Formula & Symmetry & System & Method & Remark & Result \\
\hline
Pd$_8$As & Cmmm & - & r2SCAN meta-GGA & - & bulk elastic modulus 173 GPa \\
BaSr2Mg2Cu2P4 & P-3m1 & (0001) surface & r2SCAN meta-GGA & - & surface energy γ 0.77 J/m² \\
Li4Ho3ScTe8 & P3m1 & - & r2SCAN+rVV10 & 4f moments left out & total magnetic moment per atom 0.00 μB per atom \\
Ni2TiTe2 & Pnma & - & r2SCAN meta-GGA & - & average volume per atom 20.2 Å³/atom \\
ZnBe$_2$S$_3$ & Cmc2$_1$ & - & r2SCAN meta-GGA & - & shear modulus 55 GPa; E 137 GPa \\
TiMnCo & Cmcm & (011) face & r2SCAN meta-GGA & - & surface energy γ 2.46 J/m² \\
Ba$_6$Cm$_2$Mo$_3$O$_{18}$ & P-1 & - & r2SCAN+U & - & bulk elastic modulus 105 GPa \\
AgCuAl2Te4 & I-4 & interstitial H & the study of a defect (r2SCAN, against HSE06's band edges) & - & E$_{form}$ (mid-gap Fermi level, growth conditions favoring the defect) 1.62 eV \\
Cr$_2$TiO$_5$ & P-1 & - & r2SCAN+U & - & bulk elastic modulus 206 GPa \\
RuB$_2$ & P6$_3$/mmc & (10-10) face, slab: large & r2SCAN meta-GGA & - & DFT-r2SCAN H$_2$O adsorption energy -0.80 eV; DFT-r2SCAN NH$_3$ adsorption energy -1.53 eV; r²SCAN relative adsorption energy ΔΔE_ads(H$_2$O − NH$_3$) 0.72 eV \\
RhTiVO$_6$ & P4$_2$nm & (210) face & r2SCAN+U & may be polar & surface energy γ 1.21 J/m² \\
Pb$_2$TiO$_2$F$_4$ & Aea2 & (010) face & r2SCAN meta-GGA & - & surface energy γ 0.36 J/m² \\
Ni10Co5O16 & C2 & - & r2SCAN+U & - & total magnetic moment per atom 0.10 μB per atom \\
LiNbO3-type PbNiO$_3$ & - & - & r2SCAN+U, under hydrostatic pressure & - & B (hydrostatic compression) 147 GPa \\
Y2V2O7 & Fd-3m & - & harmonic phonons in HSE06 (with PBEsol+U's Born charges) & - & lowest HSE06 optical phonon frequency at Γ (negative if imaginary) 57 cm^-1; highest zone-centre mode wavenumber from HSE06 neglecting LO/TO splitting 774 cm^-1; wavenumber of the softest cell-doubling phonon with the HSE06 hybrid functional (negative when imaginary) -52 cm^-1; HSE06 most negative phonon frequency (0 if no imaginary modes) -52 cm^-1; highest HSE06 phonon frequency 797 cm^-1 \\
FeW$_4$(N$_3$)$_{23}$NF & P1 & - & r2SCAN+rVV10 & - & shear modulus 6 GPa; E 16 GPa \\
GdCd$_7$Zn$_8$AsTe$_7$Se$_8$ & Cm & (101) face & r2SCAN+rVV10 & - & surface energy γ 0.47 J/m² \\
WMoTeSe$_3$ & Pm & - & the study of doping limits (r2SCAN+rVV10, against HSE06's band edges) & - & p-type dopability limit above the valence band edge -1.90 eV \\
CaYScO$_4$ & Pnma & - & HSE06 hybrid DFT & - & theoretical band gap 5.05 eV \\
Lu2(CN2)3 & C2/m & - & r2SCAN meta-GGA & - & bulk elastic modulus 118 GPa \\
Al$_7$P$_5$Se$_3$ & P3m1 & - & DD-r2SCANH with spin-orbit coupling & - & energy by which the lowest direct gap exceeds the band gap with the DD-r2SCANH functional 0.03 eV \\
Aurivillius-phase Bi$_2$W$_2$O$_9$ & Pbcn & - & HSE06 hybrid DFT & - & theoretical E$_g$^dir 3.64 eV \\
KRu$_4$Sb$_{12}$ & Im-3 & (110) face & r2SCAN meta-GGA & - & surface energy γ 0.88 J/m² \\
Ra2BaLaPd4 & P21/m & - & r2SCAN meta-GGA & - & ΔH$_f$ -0.59 eV atom⁻¹ \\
SiTe2 & I41/acd & no spin & r2SCAN+rVV10 & - & average volume per atom 34.0 Å³/atom \\
LiSr$_2$Zn$_2$GaN$_4$ & Cm & - & r2SCAN meta-GGA & - & ΔH$_f$ -0.56 eV atom⁻¹ \\
RbLa$_3$Hf$_4$Ta$_2$Te$_2$O$_{24}$ & P-3 & - & r2SCAN meta-GGA & - & bulk elastic modulus 91 GPa \\
Zr$_3$WC$_4$ & P6$_3$/mmc & - & r2SCAN meta-GGA & - & bulk elastic modulus 268 GPa \\
Hf$_6$N & Pmma & (001) face & r2SCAN meta-GGA & - & E$_{vac}$ − E$_F$ 3.67 eV \\
SrCaCuH$_5$ & Ama2 & - & derived from HSE06, and from the study of doping limits (r2SCAN+rVV10, against HSE06's band edges) & - & energy span from the hole-doping limit to the electron-doping limit 1.53 eV \\
CsCuSiS$_3$ & P2$_1$/c & - & r2SCAN+rVV10 & - & average volume per atom 26.6 Å³/atom \\
TeO$_2$ & P2$_1$2$_1$2$_1$ & - & derived from HSE06, and from the study of self-trapping (r2SCAN+rVV10, with the carrier's self-interaction removed), with any spin-orbit correction & - & theoretical E$_g$ (incl. any SOC shift) − STH level depth 3.10 eV \\